When a Ga dangling bond (backed by three N) after O addition, near the interface of Si₃N₄ on the polar faces of GaN (0.6 Å into the GaN from interface 1, the Ga face, (0001), of GaN against Si3N4) is calculated with HISS (remark: one site in one model; shallow levels aren't counted; a lower structure may be missing; the passivant also bonds to other atoms), the equilibrium defect charge state across the full band gap of GaN is -1 e.

We ran HSE06 on the oxygen vacancy with an added fluorine atom near the interface of Al₂SiO₅ deposited on GaN(0001) (0.8 Å into the amorphous Al2SiO5 from interface 1, the Ga face, (0001), of GaN against Al2SiO5) (remark: one site in one model; shallow levels aren't counted) and found that its equilibrium defect charge state across the full band gap of GaN is 1 e.

When Si on Ga's site near the interface of pseudomorphic Al0.25Ga0.75N on GaN(0001) (3.6 Å into the GaN from interface 1, the Ga face, (0001), of GaN against Al0.25Ga0.75N) is calculated with r²SCAN (remark: one site in one model; shallow levels aren't counted), the equilibrium defect charge state across the full band gap of GaN is 1 e.

We ran r²SCAN on an N vacancy near the heterointerface of Al₀.₅Ga₀.₅N grown pseudomorphically on GaN(0001) (4.1 Å into the Al0.5Ga0.5N from interface 2, the N face, (000-1), of GaN against Al0.5Ga0.5N, at a site bonded to 2 Al + 2 Ga) (remark: one site in one model; shallow levels aren't counted) and found that its equilibrium defect charge state across the full band gap of GaN is 1 e.